Calculations on the reaction C4H12NSi* + H2 → C4H13NSi + H* at a full inhibitor layer of bis(dimethylamino)dimethylsilane (bound by SiMe2(NMe2)2 + H* → SiC4H12N* + C2H7N; 3.1 per nm²) on amorphous Ta2O5 surface bearing 4.7 OH groups per nm² (1.27 nm² surface unit cell) with rev-vdW-DF2//r2SCAN+rVV10 (remark: r2SCAN+rVV10 missed its lab check on layers' densities and losses; from a constrained structure, not a true saddle; one patch of a glass that a learned potential made; the slab has a lower form) yield an activation barrier (from the adsorbed state) of 2.46 eV and a transition-state energy (relative to the separated reactants) of 2.42 eV. With r2SCAN, we obtain for an O atom (bonded to 2 In and 2 Zn; 3.86 Å from the defect) at interstitial H (charge -1; as H on metal; nearest metals Zn at 1.7 Å, In at 1.9 Å, Zn at 3.2 Å, Ga at 3.3 Å and Ga at 3.3 Å) in amorphous InGaZnO_x (In/Ga/Zn molar ratio 1/1/2) (remark: such values missed their lab check; a learned potential made the glass; usually not the lowest form at this charge) a quadrupole coupling C_Q of ¹⁷O of 3.12 MHz and a field-gradient asymmetry η of 0.08. Calculations on the appearance of Br⁺ from gaseous RuBr(CO)2 under electron impact (co-products: Ru(CO)2 + 2 e⁻) with r2SCAN-D4//ωB97X-D3(BJ) (remark: not checked against measurements) yield a thermochemical threshold energy at 0 K of 15.41 eV. Calculations on a Ga atom (bonded to 4 O; 3.96 Å from the defect) at interstitial H (charge -1; as a hydroxyl; nearest metals Zn at 2.5 Å, Ga at 2.7 Å, Zn at 2.7 Å, In at 2.8 Å and Zn at 2.8 Å) in InGaZnO4 in the amorphous phase with HSE06 on r2SCAN geometries (remark: such values missed their lab check; a learned potential made the glass; metals trap two of the electrons, and in HSE06 such forms are almost never as stable as charge +1; includes a lasting rearrangement of the glass) yield a quadrupole coupling C_Q of ⁷¹Ga of 17.6 MHz.